DFT results

Q: What does DFT-PBEsol give for monoclinic Rb4NiO4 (C2/m)?
A: The near-Fermi-level density of states (DOS, window half-width ≈ 0.4 eV) is 0.647 states/eV per atom, the spin polarization near the Fermi level is -82.72 % and the largest atomic spin magnetic moment is 0.900 μ_B.

Q: What does DFT-HSE06 give for Be2CuGaS4 (I-42m)?
A: The enthalpy of formation is -0.92 eV/atom.

Q: What does PBEsol+D3 give for C replacing P (C_P) in orthorhombic ZnSnPSb (I212121) (1 out of 8)?
A: The calculated HOMO-LUMO energy gap ΔE_HL is 0.000 eV.

Task: estimate the DFT (LDA) result for a neutral Cr vacancy (Vac_Cr) (next to 8 Cr) in tetragonal VCr3 (P4/mmm) (32-atom simulation cell).
Answer: near-Fermi-level density of states (DOS, window half-width ≈ 0.4 eV) 0.818 states/eV per atom